compound  space group  system  functional  remark  In 3d BE shift referenced to the same crystallographic site in the pristine host [eV]  In 3d core-level shift with respect to the site-averaged pristine bulk value [eV]
InGaZnO₄  P2/m  complex of an O vacancy defect and an Al-on-Ga substitution, Ga and Zn ordered in rows, charge +2, on the O site with 1 Ga at 1.94 Å and 3 In at 2.21 to 2.23 Å, atom: In with 5 O at 2.10 to 2.20 Å, 2.4 Å from the defect  PBEsol ΔSCF on r²SCAN geometries  such values missed their lab check, which had only other elements  0.90  0.92